Compound; Space group; Case; Functional; Net spin on all the O atoms [electrons]; Net spin on all the Sn atoms [electrons]; Net spin on all the Tc atoms [electrons]
rutile tin dioxide; P42/mnm; Tc_Sn center, charge 0, spin 3/2, about D2h symmetry; r²SCAN on HSE06 geometries; 0.56; 0.06; 2.38